## rhombohedral Ti<sub>8</sub>C<sub>5</sub> (0001)/monoclinic La<sub>2</sub>Si<sub>2</sub>O<sub>7</sub> (001)
r²SCAN+rVV10 results
remark: this method failed a lab check: work of separation
work of separation: 2.33 J m-2

## trigonal AlPO<sub>4</sub> (0001)/rhombohedral Fe<sub>2</sub>O<sub>3</sub> (0001)
r²SCAN+rVV10 results
work of separation: 2.50 J m-2
minimum distance across the interface d<sub>min</sub>: 1.73 angstrom
interfacial dipole energy: 3.36 eV

## tetragonal LaOF (101)/zircon-type YVO<sub>4</sub> (100)
r²SCAN+rVV10 results
work of separation: 0.976 J m-2
minimum distance across the interface d<sub>min</sub>: 2.09 angstrom
interfacial dipole energy: -0.950 eV

## bilayer TaNiTe5
r²SCAN+rVV10 results
remark: this method failed a lab check: work of separation
work of separation: 0.350 J m-2

## tetragonal CuAlSe<sub>2</sub> (110)/orthorhombic YF<sub>3</sub> (010)
r²SCAN+rVV10 results
work of separation: 0.454 J m-2
minimum distance across the interface d<sub>min</sub>: 1.72 angstrom
interfacial dipole energy: 0.791 eV

## rhombohedral Ni<sub>3</sub>C (01-12)/fcc Cu (111)
r²SCAN+rVV10 results
work of separation: 3.91 J m-2
minimum distance across the interface d<sub>min</sub>: 2.38 angstrom
contact potential difference V<sub>CPD</sub>: -0.0179 eV

## hexagonal AlN (10-10)/cubic GeTe (100)
r²SCAN+rVV10 results
work of separation: 1.21 J m-2
minimum distance across the interface d<sub>min</sub>: 2.00 angstrom
interfacial dipole energy: -0.635 eV

## trirutile Bi<sub>2</sub>MgO<sub>6</sub> (101)/rhombohedral Ga<sub>2</sub>O<sub>3</sub> (01-12), lattice match 2
r²SCAN+rVV10 results
work of separation: 1.95 J m-2
minimum distance across the interface d<sub>min</sub>: 1.91 angstrom
interfacial dipole energy: -0.0322 eV